the reaction Rh(EtCp)(cod)* + O* → Rh(cyclo[C(CHCH3)CHCHCHCH])(cod)* + OH* on Rh(111) precovered with 7.6 O per nm² (1.57 nm² cell, cod: 1,5-cyclooctadiene) was studied in r²SCAN+rVV10//rev-vdW-DF2 (remark: the same calculation in rev-vdW-DF2 missed its lab check on clean surfaces' barriers; includes a transfer of charge that depends on the cell, and is probably overstated; the layer has a lower arrangement that the search missed; the search may have missed a lower arrangement of the layer; a lower minimum lies just before the saddle; the slab's lower magnetic state isn't used), where its activation barrier from the separately adsorbed reactants equals 0.74 eV.

MoO2Br2 adsorbed on Si-terminated tetragonal MoSi2(112) precovered with 7.3 H per nm² (1.24 nm² cell) was studied in rev-vdW-DF2 (remark: this method missed its lab check on clean surfaces; the surface itself rearranges; the layer rearranges into a higher form than its reference, and a lower one may exist; an adsorbed state may be short-lived), where its change in adsorption energy from the clean surface (positive if weaker) equals 0.14 eV.